bare Mo(110), C atom (bonded to 3 H and C; one of 8 alike) of intact adsorbed Hf(NEt2)4, coverage 0.65 per nm² / r2SCAN on r2SCAN+rVV10 geometries / C Bader charge (ground state): -0.04 e / Bader atomic charge q(C) in the core-hole final state, hole charge counted: -1.14 e / increase in the adsorbate's Bader electron population with the core hole (an overestimate of the charge transfer): 0.56 / max–min spread in initial-state C 1s chemical shifts among like atoms: 0.40 eV
clean W(110) surface, C atom (bonded to 3 H and Ga) of intact adsorbed GaMe3, θ = 0.88 nm⁻² / r2SCAN on r2SCAN+rVV10 geometries (remark: at best metastable, as a reacted form is lower) / C Bader charge (ground state): -0.43 e / Bader atomic charge q(C) in the core-hole final state, hole charge counted: -1.20 e / increase in the adsorbate's Bader electron population with the core hole (an overestimate of the charge transfer): 0.52